Calculated properties

[HSE] Sr2MgLi (P4mm, no. 99): V/N = 37.6 A^3/atom
[r2SCAN+rVV10] HfNb2Se5Te (Cm, no. 8): V/N = 23.9 A^3/atom
[HSE] CrPb2 (I4/mmm) (remark: not the ground state; doubtful: it relaxed to a cell whose proportions differ from the given one's by over 8%): formation energy from the elements = 0.18 eV/atom
[r2SCAN+D4] BeZn3TeS3 (R3m, no. 160): hole effective mass (harmonic mean over directions) = 0.415 m_e
[BLYP] Zn3CdAl4As4O4 (P1): me* = 0.12 m_e
[PET-MAD-S 1.6 (machine-learned potential)] Ba4Zn2Sb3P (Cm, no. 8): V/N = 33.9 A^3/atom
[GGA-PBEsol] PNO (P-4, no. 81): V/N = 12.7 A^3/atom
[TPSS] ScMnAu4 (P4/mmm, no. 123): computed E_gap = 0.00 eV